r2SCAN+rVV10 gives MnGaSb2O6 in P-1 a bulk modulus of 42 GPa.
DFT-r2SCAN predicts that orthorhombic Al4CoLa in Pmma has a shear modulus of 66 GPa and a Young's modulus of 158 GPa.
a fit to the RPA's screening (on r2SCAN's bands) predicts that orthorhombic Rb2Se3 in Cmc21 has an inverse range of the screening of 1.14 Å⁻¹.
DFT-r2SCAN gives cubic ZnMg7 in Im-3m a density of 2.32 g/cm³, a cohesive energy of 1.64 eV/atom and a states at Fermi level of 0.362 per eV per atom.